r2SCAN gives monoclinic cesium manganese chromium sulfide Cs2MnCrS4 (space group C2) a density of 3.35 g/cm³, an energy above competing phases of 18 meV/atom and a cohesive energy of 3.70 eV/atom.

PBE predicts that rhombohedral PON (space group R32) has a density of 2.33 g/cm³ and a cohesive energy of 5.02 eV/atom.

r2SCAN predicts that scheelite-type HfSiO4 (space group I4_1/a) has an electronic permittivity by r2SCAN of 4.02. As measured, HfSiO4 (phase not stated) has an electronic permittivity of 3.8.

r2SCAN+rVV10 predicts that PbSe (space group P4/nmm) has a density of 8.39 g/cm³ and a cohesive energy of 3.40 eV/atom. Experiment gives PbSe (Fm-3m) a cohesive energy of 523 kJ/mol, or 2.71 eV per atom (heats of formation). Experiment gives PbSe (clausthalite, cubic, Fm-3m) a density of 8.1 g/cm³ (single crystal).